Task: estimate the the RPA on a second structure type (on r²SCAN's orbitals) result for calcium dichloride (CaCl₂) [Fm3̄m] (type: rutile).
Answer: relative energy of the rutile phase in the random-phase approximation -30 meV atom⁻¹ and abs(E_RPA − E_RPA(rutile-type)) 30 meV atom⁻¹

Task: estimate the the RPA on a second structure type (on r²SCAN's orbitals) result for cubic dimagnesium germanide.
Answer: relative energy of the rutile phase in the random-phase approximation 221 meV atom⁻¹ and abs(E_RPA − E_RPA(rutile-type)) 221 meV atom⁻¹

Task: estimate the the RPA on a second structure type (on r²SCAN's orbitals) result for β-strontium dibromide (type: rutile).
Answer: relative energy of the rutile phase in the random-phase approximation 35 meV atom⁻¹ and abs(E_RPA − E_RPA(rutile-type)) 35 meV atom⁻¹